Simulation summary

Calculations on an O atom (neighbours Zn at 1.93 Å (which has 3 O), In at 2.19 Å (6 O), In at 2.20 Å (6 O), In at 2.32 Å (5 O); 2.56 Å from the defect) at an O vacancy (charge +2; the missing O was bonded to 2 In and 2 Zn; nearest metals Zn at 2.4 Å, In at 2.5 Å, Zn at 2.7 Å, In at 2.8 Å and Zn at 2.9 Å) in amorphous In-Zn oxide (In:Zn = 1:1) (1 eV broadening, energy scale calibrated to ZnO's measured peak) with LAK with a full core hole on r2SCAN geometries (remark: such values missed their lab check; a learned potential made the glass) yield a 5th peak energy in O K-XANES (of 5 peaks) of 546.5 eV. With r2SCAN with half a core hole, we obtain for an O atom (neighbours Ga at 1.88 Å (which has 4 O), Zn at 1.93 Å (4 O), Ga at 1.96 Å (5 O)) in amorphous gallium-zinc oxide (1:1 Ga:Zn) (defect-free, melt-quenched sample 1, broadened by 1 eV, energy scale aligned to the experimental peak of ZnO) (remark: such values missed their lab check; a learned potential made the glass) a 5th peak energy in O K-XANES (of 5 peaks) of 546.6 eV. Calculations on an O atom (neighbours Ga at 1.84 Å (which has 4 O), In at 2.09 Å (5 O), Ga at 2.19 Å (5 O)) in amorphous indium-gallium oxide (1:1 In:Ga) (defect-free, melt-quenched sample 8, broadened by 1 eV, energy scale aligned to the experimental peak of ZnO) with r2SCAN with a full core hole (remark: such values missed their lab check; a learned potential made the glass) yield a 5th peak energy in O K-XANES (of 5 peaks) of 546.8 eV.